Calculated properties

monoclinic LiPSe2 [#9] | GGA-PBE | directional harmonic mean hole mass ⟨1/mh*⟩⁻¹: 0.578 mₑ | VRH shear modulus G: 13.54 GPa | Young's modulus (Voigt–Reuss–Hill average): 32.94 GPa | VRH Poisson's ratio: 0.217 | polycrystalline longitudinal sound velocity: 3.182 km s⁻¹
NaLaZr2O6 [Imm2] | GGA-PBE (remark: doubtful: it includes the strain energy of another functional's geometry) | E − E(P4/mmm): -27.04 meV/atom
CuPt-ordered GaP0.5As0.5 | GFN1-xTB (tight binding) (remark: without LO-TO splitting) | highest Γ-point phonon frequency: 303 cm⁻¹
monoclinic ordered In0.4Ga0.2Al0.4P [#8], ε_biax = -3% in the (010) plane | PET-OMat-S (machine-learned potential) | volume: 22.0 A^3/atom